DFT results

* bare monoclinic HfO2(-111), surface Hf atom (bonded to 6 O, and to N of the adsorbate; 0.9 Å below the adsorbate-free surface's top heavy atom) beside reacted SiMe2(NMe2)2 (split into C4H12NSi (on Hf and O) and C2H6N (on Hf)), coverage 0.76 per nm²: r2SCAN+rVV10 (remark: other products may be lower) d$_{min}$(Hf–O) 2.04 Å, length of the longest hafnium–oxygen bond 2.25 Å, bond length between surface Hf and adsorbate N 2.50 Å